DFT results

amorphous InGaZnO_x (In/Ga/Zn molar ratio 1/1/2), O vacancy holding one H (charge 0; as H on metal; the missing O was bonded to 1 In and 2 Zn; nearest metals Zn at 1.8 Å, Zn at 2.2 Å, Zn at 2.8 Å, In at 3.0 Å and Zn at 3.3 Å) by LAK on r2SCAN geometries (remark: not checked against measurements; a learned potential made the glass; it may ionize in a larger cell; this form is never the stable one in HSE06) => RMS field spread σ_B of the whole In, Ga and H EPR hyperfine pattern about its center of gravity 283.8 mT, root-mean-square width of the entire electron spin resonance spectrum arising from indium, gallium and hydrogen hyperfine interactions (neglecting the nucleus that broadens it most) 98.3 mT, fractional spin participation ratio in a supercell of approximately 160 atoms 0.055
a-GaZnO (Ga:Zn = 1:2), O vacancy (charge +1; the missing O was bonded to 4 Zn; nearest metals Zn at 1.7 Å, Zn at 2.1 Å, Zn at 2.1 Å, Zn at 2.6 Å and Zn at 3.2 Å) by HSE06 on r2SCAN geometries (remark: not checked against measurements; a learned potential made the glass; this form is never the stable one in HSE06) => RMS field spread σ_B of the whole In, Ga and H EPR hyperfine pattern about its center of gravity 4.7 mT, root-mean-square width of the entire electron spin resonance spectrum arising from indium, gallium and hydrogen hyperfine interactions (neglecting the nucleus that broadens it most) 1.7 mT, fractional spin participation ratio in a supercell of approximately 160 atoms 0.060
amorphous InGaZnO₄ cooled from the melt at 3 K/ps, O vacancy (charge +1; the missing O was bonded to 1 In, 1 Ga and 2 Zn; nearest metals Ga at 1.9 Å, Zn at 2.0 Å, Zn at 2.3 Å, In at 2.5 Å and Zn at 3.0 Å) by HSE06 on r2SCAN geometries (remark: not checked against measurements; a learned potential made the glass; this form is never the stable one in HSE06) => RMS field spread σ_B of the whole In, Ga and H EPR hyperfine pattern about its center of gravity 59.0 mT, root-mean-square width of the entire electron spin resonance spectrum arising from indium, gallium and hydrogen hyperfine interactions (neglecting the nucleus that broadens it most) 21.6 mT, fractional spin participation ratio in a supercell of approximately 170 atoms 0.047
amorphous InGaZnO_x (In/Ga/Zn molar ratio 2/1/3), O vacancy (charge +1; the missing O was bonded to 1 Ga and 3 Zn; nearest metals Ga at 1.8 Å, Zn at 1.9 Å, Zn at 2.4 Å, Zn at 2.4 Å and Zn at 3.3 Å) by r²SCAN (remark: not checked against measurements; a learned potential made the glass; it may ionize in a larger cell; this form is never the stable one in HSE06) => RMS field spread σ_B of the whole In, Ga and H EPR hyperfine pattern about its center of gravity 38.9 mT, root-mean-square width of the entire electron spin resonance spectrum arising from indium, gallium and hydrogen hyperfine interactions (neglecting the nucleus that broadens it most) 15.3 mT, fractional spin participation ratio in a supercell of approximately 160 atoms 0.067
amorphous InGaZnO_x (In/Ga/Zn molar ratio 4/2/3), O vacancy (charge +1; the missing O was bonded to 1 In, 1 Ga and 1 Zn; nearest metals Ga at 1.9 Å, Zn at 2.3 Å, In at 2.6 Å, Zn at 3.0 Å and In at 3.5 Å) by HSE06 on r2SCAN geometries (remark: not checked against measurements; a learned potential made the glass; it may ionize in a larger cell; this form is never the stable one in HSE06) => RMS field spread σ_B of the whole In, Ga and H EPR hyperfine pattern about its center of gravity 117.6 mT, root-mean-square width of the entire electron spin resonance spectrum arising from indium, gallium and hydrogen hyperfine interactions (neglecting the nucleus that broadens it most) 17.5 mT, fractional spin participation ratio in a supercell of approximately 170 atoms 0.023
a-InGaO (In:Ga = 1:5), O vacancy (charge +1; the missing O was bonded to 3 Ga; nearest metals Ga at 1.8 Å, Ga at 2.2 Å, Ga at 2.2 Å, Ga at 2.7 Å and Ga at 3.4 Å) by LAK on r2SCAN geometries (remark: not checked against measurements; a learned potential made the glass; this form is never the stable one in HSE06) => RMS field spread σ_B of the whole In, Ga and H EPR hyperfine pattern about its center of gravity 132.5 mT, root-mean-square width of the entire electron spin resonance spectrum arising from indium, gallium and hydrogen hyperfine interactions (neglecting the nucleus that broadens it most) 15.0 mT, fractional spin participation ratio in a supercell of approximately 180 atoms 0.025
amorphous InGaZnO_x (In/Ga/Zn molar ratio 2/1/2), O vacancy (charge +1; the missing O was bonded to 2 Ga and 1 Zn; nearest metals Ga at 1.6 Å, Ga at 1.9 Å, Zn at 2.1 Å, Zn at 3.0 Å and In at 3.2 Å) by r²SCAN (remark: not checked against measurements; a learned potential made the glass; this form is never the stable one in HSE06) => RMS field spread σ_B of the whole In, Ga and H EPR hyperfine pattern about its center of gravity 41.4 mT, root-mean-square width of the entire electron spin resonance spectrum arising from indium, gallium and hydrogen hyperfine interactions (neglecting the nucleus that broadens it most) 15.3 mT, fractional spin participation ratio in a supercell of approximately 160 atoms 0.068
amorphous InGaZnO_x (In/Ga/Zn molar ratio 1/3/6), O vacancy holding one H (charge 0; as H on metal; the missing O was bonded to 4 Zn; nearest metals Zn at 2.0 Å, Zn at 2.0 Å, Zn at 2.0 Å, Zn at 2.2 Å and Zn at 3.2 Å) by r²SCAN (remark: not checked against measurements; a learned potential made the glass; it may ionize in a larger cell; this form is never the stable one in HSE06) => RMS field spread σ_B of the whole In, Ga and H EPR hyperfine pattern about its center of gravity 3.5 mT, root-mean-square width of the entire electron spin resonance spectrum arising from indium, gallium and hydrogen hyperfine interactions (neglecting the nucleus that broadens it most) 2.9 mT, fractional spin participation ratio in a supercell of approximately 150 atoms 0.049
amorphous In-Ga-Zn oxide (In:Ga:Zn = 2:3:1), O vacancy (charge +1; the missing O was bonded to 2 In, 1 Ga and 1 Zn; nearest metals In at 1.9 Å, Zn at 2.2 Å, In at 2.4 Å, Ga at 2.6 Å and Ga at 3.7 Å) by r²SCAN (remark: not checked against measurements; a learned potential made the glass; it may ionize in a larger cell; this form is never the stable one in HSE06) => RMS field spread σ_B of the whole In, Ga and H EPR hyperfine pattern about its center of gravity 603.5 mT, root-mean-square width of the entire electron spin resonance spectrum arising from indium, gallium and hydrogen hyperfine interactions (neglecting the nucleus that broadens it most) 18.6 mT, fractional spin participation ratio in a supercell of approximately 170 atoms 0.034
amorphous InGaZnO_x (In/Ga/Zn molar ratio 1/4/1), O vacancy (charge +1; the missing O was bonded to 3 Ga; nearest metals Ga at 1.7 Å, Ga at 2.0 Å, Ga at 2.1 Å, Ga at 2.8 Å and Ga at 3.4 Å) by r²SCAN (remark: not checked against measurements; a learned potential made the glass; this form is never the stable one in HSE06) => RMS field spread σ_B of the whole In, Ga and H EPR hyperfine pattern about its center of gravity 82.3 mT, root-mean-square width of the entire electron spin resonance spectrum arising from indium, gallium and hydrogen hyperfine interactions (neglecting the nucleus that broadens it most) 21.4 mT, fractional spin participation ratio in a supercell of approximately 170 atoms 0.035
a-InZnO (In:Zn = 1:2), O vacancy (charge +1; the missing O was bonded to 1 In and 3 Zn; nearest metals In at 2.2 Å, Zn at 2.4 Å, Zn at 2.5 Å, Zn at 2.6 Å and Zn at 3.3 Å) by r²SCAN (remark: not checked against measurements; a learned potential made the glass; the structure isn't a minimum in HSE06; it may ionize in a larger cell; this form is never the stable one in HSE06) => RMS field spread σ_B of the whole In, Ga and H EPR hyperfine pattern about its center of gravity 367.7 mT, root-mean-square width of the entire electron spin resonance spectrum arising from indium, gallium and hydrogen hyperfine interactions (neglecting the nucleus that broadens it most) 5.8 mT, fractional spin participation ratio in a supercell of approximately 160 atoms 0.044
a-InZnO (In:Zn = 1:1), O vacancy (charge +1; the missing O was bonded to 2 In and 3 Zn; nearest metals Zn at 1.9 Å, In at 2.2 Å, Zn at 2.4 Å, Zn at 2.6 Å and In at 2.6 Å) by HSE06 on r2SCAN geometries (remark: not checked against measurements; a learned potential made the glass; it may ionize in a larger cell; this form is never the stable one in HSE06) => RMS field spread σ_B of the whole In, Ga and H EPR hyperfine pattern about its center of gravity 197.8 mT, root-mean-square width of the entire electron spin resonance spectrum arising from indium, gallium and hydrogen hyperfine interactions (neglecting the nucleus that broadens it most) 15.8 mT, fractional spin participation ratio in a supercell of approximately 160 atoms 0.068
amorphous InGaZnO_x (In/Ga/Zn molar ratio 1/2/1), O vacancy (charge +1; the missing O was bonded to 3 In and 1 Ga; nearest metals In at 2.4 Å, In at 2.4 Å, In at 2.6 Å, Ga at 2.9 Å and Zn at 3.1 Å) by HSE06 on r2SCAN geometries (remark: not checked against measurements; a learned potential made the glass; it may ionize in a larger cell; this form is never the stable one in HSE06) => RMS field spread σ_B of the whole In, Ga and H EPR hyperfine pattern about its center of gravity 600.5 mT, root-mean-square width of the entire electron spin resonance spectrum arising from indium, gallium and hydrogen hyperfine interactions (neglecting the nucleus that broadens it most) 63.2 mT, fractional spin participation ratio in a supercell of approximately 170 atoms 0.034
amorphous Ga₂O₃, O vacancy (charge +1; the missing O was bonded to 3 Ga; nearest metals Ga at 1.9 Å, Ga at 2.4 Å, Ga at 3.0 Å, Ga at 3.2 Å and Ga at 3.7 Å) by LAK on r2SCAN geometries (remark: not checked against measurements; a learned potential made the glass; this form is never the stable one in HSE06) => RMS field spread σ_B of the whole In, Ga and H EPR hyperfine pattern about its center of gravity 162.0 mT, root-mean-square width of the entire electron spin resonance spectrum arising from indium, gallium and hydrogen hyperfine interactions (neglecting the nucleus that broadens it most) 3.9 mT, fractional spin participation ratio in a supercell of approximately 180 atoms 0.019
amorphous InGaZnO_x (In/Ga/Zn molar ratio 3/1/2), interstitial H (charge 0; as H on metal; nearest metals Zn at 1.7 Å, Zn at 1.8 Å, Zn at 3.0 Å, In at 3.6 Å and In at 3.7 Å) by LAK on r2SCAN geometries (remark: not checked against measurements; a learned potential made the glass; the structure isn't a minimum in HSE06; this form is never the stable one in HSE06) => RMS field spread σ_B of the whole In, Ga and H EPR hyperfine pattern about its center of gravity 13.6 mT, root-mean-square width of the entire electron spin resonance spectrum arising from indium, gallium and hydrogen hyperfine interactions (neglecting the nucleus that broadens it most) 11.8 mT, fractional spin participation ratio in a supercell of approximately 170 atoms 0.065
amorphous InGaZnO_x (In/Ga/Zn molar ratio 5/1/6), O vacancy holding two H (charge +1; as two H on metals; the missing O was bonded to 4 Zn; nearest metals Zn at 1.8 Å, Zn at 1.9 Å, Zn at 1.9 Å, Zn at 2.1 Å and Ga at 3.5 Å) by LAK on r2SCAN geometries (remark: not checked against measurements; a learned potential made the glass; the structure isn't a minimum in HSE06; this form is never the stable one in HSE06) => RMS field spread σ_B of the whole In, Ga and H EPR hyperfine pattern about its center of gravity 14.4 mT, root-mean-square width of the entire electron spin resonance spectrum arising from indium, gallium and hydrogen hyperfine interactions (neglecting the nucleus that broadens it most) 7.6 mT, fractional spin participation ratio in a supercell of approximately 160 atoms 0.065
a-InZnO (In:Zn = 1:3), interstitial H (charge 0; as H on metal; nearest metals Zn at 1.9 Å, Zn at 2.2 Å, Zn at 2.7 Å, Zn at 2.7 Å and Zn at 2.9 Å) by LAK on r2SCAN geometries (remark: not checked against measurements; a learned potential made the glass; this form is never the stable one in HSE06) => RMS field spread σ_B of the whole In, Ga and H EPR hyperfine pattern about its center of gravity 20.2 mT, root-mean-square width of the entire electron spin resonance spectrum arising from indium, gallium and hydrogen hyperfine interactions (neglecting the nucleus that broadens it most) 6.4 mT, fractional spin participation ratio in a supercell of approximately 150 atoms 0.031
a-InGaO (In:Ga = 2:1), O vacancy (charge +1; the missing O was bonded to 2 In and 2 Ga; nearest metals Ga at 1.8 Å, In at 2.5 Å, Ga at 2.6 Å, In at 2.8 Å and Ga at 3.4 Å) by LAK on r2SCAN geometries (remark: not checked against measurements; a learned potential made the glass; it may ionize in a larger cell; this form is never the stable one in HSE06) => RMS field spread σ_B of the whole In, Ga and H EPR hyperfine pattern about its center of gravity 108.6 mT, root-mean-square width of the entire electron spin resonance spectrum arising from indium, gallium and hydrogen hyperfine interactions (neglecting the nucleus that broadens it most) 21.9 mT, fractional spin participation ratio in a supercell of approximately 180 atoms 0.030
amorphous InGaZnO_x (In/Ga/Zn molar ratio 1/1/4), O vacancy (charge +1; the missing O was bonded to 2 Ga and 2 Zn; nearest metals Ga at 1.8 Å, Ga at 1.9 Å, Zn at 2.5 Å, Zn at 2.7 Å and Zn at 3.3 Å) by r²SCAN (remark: not checked against measurements; a learned potential made the glass; it may ionize in a larger cell; this form is never the stable one in HSE06) => RMS field spread σ_B of the whole In, Ga and H EPR hyperfine pattern about its center of gravity 88.1 mT, root-mean-square width of the entire electron spin resonance spectrum arising from indium, gallium and hydrogen hyperfine interactions (neglecting the nucleus that broadens it most) 41.2 mT, fractional spin participation ratio in a supercell of approximately 160 atoms 0.058
a-GaZnO (Ga:Zn = 5:1), O vacancy holding one H (charge 0; as H on metal; the missing O was bonded to 3 Ga; nearest metals Ga at 1.7 Å, Ga at 1.8 Å, Ga at 2.4 Å, Ga at 3.4 Å and Ga at 3.7 Å) by r²SCAN (remark: not checked against measurements; a learned potential made the glass; this form is never the stable one in HSE06) => RMS field spread σ_B of the whole In, Ga and H EPR hyperfine pattern about its center of gravity 49.7 mT, root-mean-square width of the entire electron spin resonance spectrum arising from indium, gallium and hydrogen hyperfine interactions (neglecting the nucleus that broadens it most) 22.7 mT, fractional spin participation ratio in a supercell of approximately 170 atoms 0.044
amorphous InGaZnO_x (In/Ga/Zn molar ratio 1/3/2), O vacancy holding one H (charge 0; as H on metal; the missing O was bonded to 2 Ga and 1 Zn; nearest metals Ga at 1.9 Å, Zn at 1.9 Å, Ga at 2.5 Å, Ga at 3.2 Å and In at 3.4 Å) by r²SCAN (remark: not checked against measurements; a learned potential made the glass; this form is never the stable one in HSE06) => RMS field spread σ_B of the whole In, Ga and H EPR hyperfine pattern about its center of gravity 211.3 mT, root-mean-square width of the entire electron spin resonance spectrum arising from indium, gallium and hydrogen hyperfine interactions (neglecting the nucleus that broadens it most) 43.1 mT, fractional spin participation ratio in a supercell of approximately 170 atoms 0.051
amorphous InGaZnO_x (In/Ga/Zn molar ratio 4/1/1), interstitial H (charge 0; with a neutral H atom or a hole on O) by r²SCAN (remark: not checked against measurements; a learned potential made the glass; such forms are almost never the stable ones; most sites ionize in HSE06) => square root of the second central moment of the full In, Ga and H EPR hyperfine pattern (mean over 5 sites) 27.8 mT, total In, Ga and H hyperfine broadening of the ESR signal (1σ), lowest of 5 sites 16.7 mT, greatest overall electron spin resonance rms line width due to In, Ga and H hyperfine structure among 5 sites 45.2 mT, 1σ dispersion across 5 sites of the root-mean-square width of the complete electron paramagnetic resonance spectrum from In, Ga and H hyperfine couplings 12.8 mT
amorphous In-Ga oxide (In:Ga = 1:2), O vacancy (charge +1; the missing O was bonded to 3 Ga; nearest metals Ga at 1.8 Å, Ga at 2.3 Å, Ga at 2.7 Å, Ga at 2.9 Å and Ga at 3.0 Å) by LAK on r2SCAN geometries (remark: not checked against measurements; a learned potential made the glass; it may ionize in a larger cell; this form is never the stable one in HSE06) => RMS field spread σ_B of the whole In, Ga and H EPR hyperfine pattern about its center of gravity 137.2 mT, root-mean-square width of the entire electron spin resonance spectrum arising from indium, gallium and hydrogen hyperfine interactions (neglecting the nucleus that broadens it most) 21.2 mT, fractional spin participation ratio in a supercell of approximately 180 atoms 0.026
amorphous InGaZnO_x (In/Ga/Zn molar ratio 2/1/1), O vacancy (charge +1; the missing O was bonded to 1 In and 2 Ga; nearest metals Ga at 1.8 Å, In at 2.0 Å, Ga at 2.2 Å, Zn at 3.4 Å and In at 3.6 Å) by LAK on r2SCAN geometries (remark: not checked against measurements; a learned potential made the glass; this form is never the stable one in HSE06) => RMS field spread σ_B of the whole In, Ga and H EPR hyperfine pattern about its center of gravity 102.4 mT, root-mean-square width of the entire electron spin resonance spectrum arising from indium, gallium and hydrogen hyperfine interactions (neglecting the nucleus that broadens it most) 72.6 mT, fractional spin participation ratio in a supercell of approximately 170 atoms 0.044